Simulation summary

- ThYLa6 (P3m1): anisotropic Eliashberg theory in PBEsol Tc (aniso. Eliashberg) 8.6 K
- MoAlInO6 (P321), temperature: 300: Boltzmann equation in r2SCAN+U average κ_lat (r2SCAN+U, 300 K) 4.38 W/m-K, κ_lat along the lowest-conductivity axis (T = 300 K, BTE, r²SCAN+U) 4.24 W/m-K, ratio of maximum to minimum directional lattice thermal conductivity at 300 K from the Boltzmann transport equation with r2SCAN+U 1.10, r2SCAN+U average phonon linewidth-to-frequency ratio at 300 K 2.5 %, proportion of κ_lat due to intermode phonon tunnelling at 300 K (Boltzmann transport, r²SCAN+U) 14 %
- tetragonal Na3PS4 (P-421c): r2SCAN+rVV10 max. k_t² 5.7 %, piezoelectric coefficient e33 along the direction of its maximum 0.42 C/m², piezoelectric d coefficient for hydrostatic loading 0.0 pC/N
- YP8I3 (P-1): r2SCAN+rVV10 DOS effective mass of electrons mde 0.55 mₑ, smallest principal value of the conduction-band effective mass tensor 0.08 mₑ, heaviest principal electron mass 14.4 mₑ, energy of the next band above the CBM at the same k-point, relative to the CBM 0.62 eV, valence-band DOS effective mass 0.78 mₑ, minimum eigenvalue of the hole effective-mass tensor 0.08 mₑ
- CsPbCl3 (R-3c): r2SCAN+rVV10 calculated density 4.26 g cm⁻³, decomposition energy (negative if stable) 15 meV atom⁻¹, E_coh per atom 3.38 eV per atom [observed: CsPbCl3 (cubic perovskite, Pm-3m): density = 4.168 g/cm³ (323 K, X-ray)]
- W4Rb2O13 (Cmm2): hybrid DFT (HSE06) theoretical energy gap 3.58 eV
- ordered ZrTe0.5S0.5 (P-6m2): DFT (r2SCAN) ΔEf -1.38 eV per atom
- Pb2Li2Te3 (Pnma): r2SCAN+rVV10 net magnetic moment μ 0.00 Bohr magnetons per atom